First-principles data

Al2BN3, neutral Al vacancy in a sheet, 24-atom cell by DFT (PBEsol) => conduction band minimum below the vacuum level 5.1 eV
ordered Ga0.5Al0.5P(11-20) slab [R3m], 9.7 Å thin film by HSE06@PBE => conduction band minimum below the vacuum level 4.3 eV
ordered CdSe0.5Te0.5(11-20) slab [R3m], 8.9 Å thin film by HSE06@PBE => conduction band minimum below the vacuum level 3.9 eV
MoW2S6, point defect V_S^× (next to 2 Mo and 1 W) in a sheet, 27 atoms/cell by DFT (PBE) => conduction band minimum below the vacuum level 4.7 eV
PbGe3(11-20) slab [P3m1], 4.2 Å thin film by DFT (PBEsol) => conduction band minimum below the vacuum level 4.3 eV
ordered MoS1.5Se0.5 [P2/m], two-dimensional crystal, 2-layer-thick film by PBE+D3(BJ) => conduction band minimum below the vacuum level 4.4 eV
VTaO5(010) slab [P2_1/m], 7.4 Å thin film by DFT (PBEsol) => conduction band minimum below the vacuum level 5.0 eV
alpha-tin(111) slab, 15.1 Å slab, dangling bonds saturated with H by DFT (r2SCAN) => conduction band minimum below the vacuum level 4.5 eV
WSBr [F-43m], (001) surface, 5.0 Å film by HSE06@PBE => conduction band minimum below the vacuum level 3.6 eV
ZrO2, (010) film, about 8 Å thick, with Hf for the outermost Zr by DFT (PBEsol) => conduction band minimum below the vacuum level 1.9 eV
Ga6Se3Te2S, neutral Se vacancy (site 2 of 2) in a sheet, 36-atom cell by WC (remark: doubtful) => conduction band minimum below the vacuum level 4.6 eV
thortveitite-type Mg2As2O7 [C2/m], (110) surface, 10.2 Å film by r²SCAN+rVV10 => conduction band minimum below the vacuum level 3.9 eV
WS2, sheet by DFT (PBEsol) => conduction band minimum below the vacuum level 3.7 eV
BiSbSeTe2 [R3m], two-dimensional crystal, 2-layer-thick film by DFT-LDA (remark: doubtful) => conduction band minimum below the vacuum level 5.2 eV
ordered K0.5Na0.5LiTe(110) slab [Pmma], 9.3 Å thin film by PBE+D3(BJ) => conduction band minimum below the vacuum level 2.2 eV
SnHfS4(110) slab [Imma], 5.2 Å thin film by DFT (r2SCAN) => conduction band minimum below the vacuum level 4.7 eV